Computed values

Zn2YbP2 in P-3m1
functional: HSE
computed electronic band gap: 0.75 eV

Y4Te3Se2S2 in C2/m
functional: HSE
computed electronic band gap: 2.08 eV

Sc8Ge3SiTe4 in R-3m
functional: HSE
computed electronic band gap: 0.00 eV

VZnLiO4 in Imma
functional: HSE
computed electronic band gap: 4.26 eV

Y2ZrGa9 in P4/mmm
functional: r²SCAN
computed electronic band gap: 0.00 eV

ZnAgPdSr in R3m
functional: r²SCAN
computed electronic band gap: 0.00 eV

YbLa3O4Se3 in Amm2
functional: HSE
computed electronic band gap: 1.76 eV

DyI2Cl in C2/m
functional: HSE
remark: 4f levels left out
computed electronic band gap: 3.79 eV

Ba2OsO6H in Cm
functional: HSE
computed electronic band gap: 1.49 eV

CrCaRb2Cl6 in I4/mmm
functional: HSE
computed electronic band gap: 3.06 eV

Sr2RuIrO6 in R-3
functional: r²SCAN
computed electronic band gap: 0.10 eV

Cl in Cmce
functional: HSE
computed electronic band gap: 3.80 eV

C4H8N16O2 in P-1
functional: HSE
computed electronic band gap: 2.47 eV

ZnTiSb in P4/nmm
functional: r²SCAN
computed electronic band gap: 0.00 eV

KBaLaF6 in P-6
functional: HSE
computed electronic band gap: 9.09 eV

NiRaH6 in R-3m
functional: HSE
computed electronic band gap: 3.43 eV

YbCaCs2As2 in P-4m2
functional: HSE
computed electronic band gap: 1.58 eV

Ag4Br2Cl5 in P-1
functional: r2SCAN+rVV10
computed electronic band gap: 0.00 eV

Er2CoS2O14Te2 in P-1
functional: HSE
remark: 4f levels left out
computed electronic band gap: 4.76 eV

La2PdScO6 in C2/m
functional: r²SCAN
computed electronic band gap: 1.07 eV

PtK2Cl6 in I4/m
functional: HSE
computed electronic band gap: 3.08 eV

Zr3C2N in C2/c
functional: r²SCAN
computed electronic band gap: 0.00 eV

Y7SbSe5 in Cmcm
functional: r2SCAN+rVV10
computed electronic band gap: 0.00 eV

RuRhSr2O8 in P1
functional: HSE
computed electronic band gap: 1.43 eV

Pt8CoMo2 in C2/m
functional: r²SCAN
computed electronic band gap: 0.00 eV

PuCa4Te5 in I4/mmm
functional: r2SCAN+rVV10
computed electronic band gap: 0.00 eV

PbIn2S4 in Pnma
functional: HSE
computed electronic band gap: 2.14 eV

AlCuCsF6 in Imma
functional: r²SCAN
computed electronic band gap: 1.22 eV

C20H36Sn2 in P-1
functional: r2SCAN+rVV10
computed electronic band gap: 2.51 eV

C5H9N3O in P21/c
functional: HSE
computed electronic band gap: 5.48 eV

Ag3SO4Cl in P-43m
functional: HSE
computed electronic band gap: 2.84 eV

Pb4Zr2Ta2O13 in P1
functional: r²SCAN
computed electronic band gap: 2.26 eV